Simulation summary

When an O atom (bonded to 3 In and 1 Ga; 2.53 Å from the defect) at an O vacancy holding one H (charge -1; as H on metal; the missing O was bonded to 2 In and 1 Zn; nearest metals In at 1.8 Å, In at 1.8 Å, Zn at 2.0 Å, Ga at 3.0 Å and Ga at 3.4 Å) in amorphous InGaZnO₄ quenched at 3 K/ps is calculated with r²SCAN (remark: such values missed their lab check; a learned potential made the glass; metals trap two of the electrons, and in HSE06 such forms are almost never as stable as charge +1), the quadrupole coupling C_Q of ¹⁷O is -3.15 MHz and the field-gradient asymmetry η is 0.07.